compound & symmetry & method & remark & K/G & speed of longitudinal sound waves [km/s] & transverse sound velocity [km/s] & Debye sound velocity vD [km/s] & Debye temperature (ΘD) [K] & κL,min [W/m·K] \\
\hline
Ba3MnTi2O9 & #164 & r2SCAN+U & - & 1.50 & 7.30 & 4.34 & 4.80 & 617 & 1.7 \\
ZrTiAgAu & #99 & r2SCAN & metallic, and in good metals electrons carry most of the heat & 2.28 & 4.47 & 2.35 & 2.63 & 296 & 0.73 \\